Computed values

## Na3MoCl6 (P-31c)
r2SCAN+U+rVV10 results
remark: the magnetic order is undecided
net spin moment: 0.3 μB per atom

## CaScSb (P4/nmm)
r2SCAN+rVV10 results
B_0: 54 GPa

## Nd8P4S3(010) surface (C2/m, no. 12)
r2SCAN+rVV10 results
surface energy: 0.9 J m-2

## Fe2Si (P-3m1), (10-10) surface
r²SCAN results
surface energy: 2.2 J m-2

## iron uranate (FeUO4) (Pca21, no. 29)
r2SCAN+U results
shear modulus: 54 GPa
Young's modulus E: 142 GPa

## MgHf5N6 (C2/m)
r²SCAN results
heat of formation: -1.9 eV/atom

## Cu3OsMg2(10-11) surface (R-3m, no. 166)
r²SCAN results
surface energy: 1.5 J m-2

## InLuO3(111) surface (Ibca, no. 73)
r²SCAN results
surface energy: 1.1 J m-2

## Cu3AsO4 (I-42m, no. 121)
r²SCAN results
ρ: 5.71 g/cm³
decomposition energy ΔE_d (compound minus competing phases): 157 meV/atom
energy of cohesion: 3.96 eV/atom
N(E_F): 0.25 per eV per atom

## Tc2MoB(023) surface (Cmcm, no. 63)
r²SCAN results
surface energy: 3.3 J m-2

## As4S5 (P21/m), interstitial Ca
r2SCAN+rVV10, against HSE06's band edges results
donor energy level below the bottom of the conduction band: 0.66 eV
depth of the deepest CTL from the closest band edge: 1.14 eV

## HfMgSb (I4/mmm, no. 139)
r²SCAN results
ρ: 7.82 g/cm³
decomposition energy ΔE_d (compound minus competing phases): 35 meV/atom
energy of cohesion: 4.02 eV/atom
N(E_F): 0.43 per eV per atom

## SrCs4H6 (R-3c, no. 167)
HSE results
atomic volume: 29 A^3/atom

## MoNb5(110) surface (C2/m, no. 12)
r²SCAN results
surface energy: 2.6 J m-2

## Nb4FeS8(0001) surface (P63/mmc, no. 194)
r²SCAN results
adsorption energy of intact CO2 (r²SCAN): -0.53 eV

## Sc5Ge2(20-1) surface (C2/c, no. 15)
r2SCAN+rVV10 results
workfunction: 3.7 eV

## Al2ScB6(0001) surface (P6/mmm, no. 191)
r2SCAN+rVV10 results
surface energy: 1.9 J m-2

## La4SbTe7 (P-4m2)
r²SCAN results
heat of formation: -1.6 eV/atom

## CsTmSiS4 (P212121), (001) surface
r²SCAN results
remark: 4f levels left out
IP: 3.8 eV

## palladium(II) selenide (PdSe) (P42/m, no. 84)
r²SCAN results
B_0: 103 GPa

## In3Pd2Sc3 (P-62m, no. 189)
r²SCAN results
calculated band gap: 0.0 eV

## Mg2BaS3 (Immm, no. 71)
r2SCAN+rVV10 results
net spin moment: 0.0 μB per atom

## Tm2O2CN2 (P-3m1, no. 164)
r²SCAN results
remark: 4f moments left out
net spin moment: 0.0 μB per atom

## AlGa2AsSe3(001) surface (Cm, no. 8)
r2SCAN+rVV10 results
remark: from the mean of two faces 0.7 eV apart
depth of the conduction band minimum below the vacuum level in semilocal DFT: 4.74 eV
IE (semilocal DFT): 5.60 eV

## wurtz-stannite CdLi2GeO4
r2SCAN+rVV10, averaged at 300 K results
avg. m_h*: 2.62 m_0

## RuBi5Ag18Se18 (P1, no. 1)
r2SCAN+rVV10 results
ρ: 7.72 g/cm³
decomposition energy ΔE_d (compound minus competing phases): 104 meV/atom
energy of cohesion: 3.12 eV/atom
N(E_F): 0.00 per eV per atom

## InLa3O6 (Cmc21, no. 36)
r2SCAN+rVV10 results
shear modulus: 46 GPa
Young's modulus E: 122 GPa

## CuPb11Cs12Br24Cl12 (P-1, no. 2)
HSEsol results
atomic volume: 36 A^3/atom

## ordered ZnTe0.25Se0.75 (Pmm2, no. 25)
DD-RSH-CAM with spin-orbit coupling results
calculated DD-RSH-CAM direct–fundamental gap difference E_g,dir − E_g: 0.00 eV

## VMg6O8 (Fm-3m, no. 225)
HSE results
net spin moment: 0.0 μB per atom

## Sn4TiO10 (P-1, no. 2)
derived from HSE06, and from the study of doping limits (r2SCAN, against HSE06's band edges) results
width of the Fermi-level window between the doping limits: 3.40 eV

## Sc15SnGe32 (Cm)
r²SCAN results
shear modulus: 44 GPa
Young's modulus E: 111 GPa